Task: estimate the r2SCAN+rVV10 result for Mn3Br8 [R-3m].
Answer: formation energy from the elements -1.00 eV per atom

Q: What does r2SCAN give for Zr2BeSiSb2 [P-4m2]?
A: The formation energy from the elements is -0.30 eV per atom.

Q: What does r2SCAN give for Ta2O5 [P6/mmm]?
A: The formation energy from the elements is -2.95 eV per atom.
In the lab, Ta2O5 (phase not stated) shows a formation enthalpy of -2090 kJ/mol, or -3.09 eV/atom (298 K).

Task: estimate the r2SCAN+rVV10 result for PdTcBr6 [R3].
Answer: formation energy from the elements -0.51 eV per atom